Crystal & Symmetry & Case & Functional & ΔH_sol(O on C site) [eV] & Heat of solution of oxygen on the carbon sublattice at the solubility limit [eV] & Misfit volume of substitutional oxygen on the carbon sublattice [Å³] \\
\hline
Sc17Ti4Ta4C21 & P-1 & dilute O solute & DFT-r2SCAN & -7.38 & -0.53 & -4.0 \\
Sc3HfC2 & P3m1 & dilute O solute & DFT-r2SCAN & -6.79 & 0.03 & -7.9 \\
RuRe4C3 & P-6m2, No. 187 & O at infinite dilution & DFT-r2SCAN & -1.16 & 1.25 & 2.4 \\
Zr3ScC3 & C2/m, No. 12 & O at infinite dilution & r2SCAN+rVV10 & -7.60 & -0.59 & -6.3 \\
Ta2Hf4Sc2C7 & R-3m, No. 166 & O at infinite dilution & DFT-r2SCAN & -6.04 & 0.71 & -0.7 \\
ZrSc3C2 & R-3m, No. 166 & O at infinite dilution & DFT-r2SCAN & -6.94 & -0.10 & -5.8 \\
Ta3Y4C7 & R-3m, No. 166 & O at infinite dilution & DFT-r2SCAN & -8.23 & -1.66 & -4.9 \\
Ta2MoC3 & Immm & dilute O solute & DFT-r2SCAN & -3.50 & 0.36 & 2.7 \\
TcTaC2 & Imm2, No. 44 & O at infinite dilution & DFT-r2SCAN & -2.70 & 1.07 & -0.4 \\
MoVC & Pca2_1, No. 29 & O at infinite dilution & DFT-r2SCAN & -2.02 & 1.82 & -0.5 \\
AuKC & Cmcm, No. 63 & O at infinite dilution & DFT-r2SCAN & 3.19 & 6.89 & -2.1 \\
Ta5Tm6C11 & P2/m, No. 10 & O at infinite dilution & DFT-r2SCAN & -5.86 & 0.98 & 0.9 \\
Ta2Sc4C5 & P-3m1, No. 164 & O at infinite dilution & DFT-r2SCAN & -8.66 & -1.81 & -2.9 \\
Zr3ScC2 & P-3m1, No. 164 & O at infinite dilution & DFT-r2SCAN & -6.85 & -0.27 & -5.7 \\
ScHf2TaC4 & R-3m & dilute O solute & DFT-r2SCAN & -8.75 & -2.08 & -3.7 \\